Computed values

1. Y2ScAlN4 [R-3m], Si substituting for N (next to 3 Al and 3 Y), 1 in 16: BLYP (remark: doubtful: it includes the strain energy of another functional's geometry) energy of substitution 3.73 eV
2. hafnium zirconate [#65], substitutional indium impurity at the zirconium site (In_Zr), substitution level 1/4: PBE (remark: doubtful: it includes the strain energy of another functional's geometry) energy of substitution 7.54 eV
3. LiMoC2 [#166], substitutional titanium impurity at the molybdenum site (Ti_Mo), substitution level 1/7: PBEsol energy of substitution -0.21 eV
4. Cu2GaBi [#187], substitutional antimony impurity at the bismuth site (Sb_Bi), substitution level 1/8: PBEsol energy of substitution -0.38 eV
5. Ta2V3Mn [R-3m], Nb substituting for V, 1 in 12: PET-OMat-S (machine-learned potential) energy of substitution 0.74 eV
6. CuZnSe2 [R3m], In substituting for Cu, 1 in 7: WC (remark: doubtful: it includes the strain energy of another functional's geometry) energy of substitution -1.87 eV
7. w-indium(III) nitride, substitutional oxygen impurity at the nitrogen site (O_N), substitution level 1/18: PBE energy of substitution -2.62 eV
8. CsCdF3 [R-3m], Ba substituting for Cs, under +3% of biaxial strain in the (111) plane (on the ordered crystal's own axes), 1 in 8: AM05 (remark: doubtful) energy of substitution -1.42 eV
9. Ba2NbZrO6 [P4/mmm], In substituting for Ba, 1 in 8: PBEsol energy of substitution 3.76 eV
10. Li2AgSn [#216], substitutional magnesium impurity at the silver site (Mg_Ag), substitution level 1/8: SevenNet-l3i5 (machine-learned potential) energy of substitution 0.05 eV
11. palladium diselenide [#61], substitutional arsenic impurity at the selenium site (As_Se), substitution level 1/16: rVV10 energy of substitution -0.24 eV
12. Mo2S3Te [#187], substitutional antimony impurity at the tellurium site (Sb_Te), substitution level 1/6: PET-MAD-S 1.6+D3(BJ) (machine-learned potential) energy of substitution 0.40 eV
13. WMoGeSi3 [#99], substitutional aluminum impurity at the germanium site (Al_Ge), substitution level 1/4: PET-OMAD-S (machine-learned potential) energy of substitution -0.40 eV
14. Al2PAs [#160], substitutional magnesium impurity at the aluminum site (Mg_Al) (next to 3 As and 1 P), substitution level 1/14: LDA (remark: doubtful: it includes the strain energy of another functional's geometry) energy of substitution 1.20 eV
15. In3PAs2 [#25], substitutional selenium impurity at the phosphorus site (Se_P), substitution level 1/4: PBEsol (remark: doubtful) energy of substitution -0.14 eV
16. BAl3As4 [Amm2], Zn substituting for B, 1 in 4: PET-OMAD-S+D3(BJ) (machine-learned potential) energy of substitution -1.35 eV
17. HfSnS2Se2 [#156], substitutional nitrogen impurity at the sulfur site (N_S) (next to 3 Hf), substitution level 1/8: r²SCAN+D3(BJ) (remark: doubtful) energy of substitution 1.80 eV
18. MgHg4S5 [#8], substitutional antimony impurity at the mercury site (Sb_Hg) (site 1 of 4), substitution level 1/12: PET-OMat-S (machine-learned potential) energy of substitution 0.65 eV
19. TiPtSi2 [#6], substitutional silver impurity at the platinum site (Ag_Pt) (site 2 of 4), substitution level 1/8: PBEsol energy of substitution 1.73 eV
20. sphalerite-type cadmium(II) telluride, substitutional aluminum impurity at the cadmium site (Al_Cd), substitution level 1/16: PBEsol (remark: doubtful) energy of substitution 0.74 eV
21. Ge3Si3N8 [#5], substitutional gallium impurity at the silicon site (Ga_Si) (site 2 of 2), substitution level 1/6: LDA energy of substitution 2.93 eV
22. Ta3NbC4 [#221], substitutional hafnium impurity at the niobium site (Hf_Nb), substitution level 1/4: LDA (remark: doubtful: it includes the strain energy of another functional's geometry) energy of substitution -0.85 eV
23. Al4Se3S [P3m1], Pb substituting for Al (site 2 of 4), under +3% of biaxial strain in the (0001) plane, 1 in 16: r²SCAN+D3(BJ) (remark: doubtful: it includes the strain energy of another functional's geometry) energy of substitution 2.10 eV
24. SnGe4STe4 [#8], substitutional selenium impurity at the tellurium site (Se_Te) (site 2 of 4), substitution level 1/12: rev-vdW-DF2 energy of substitution -0.24 eV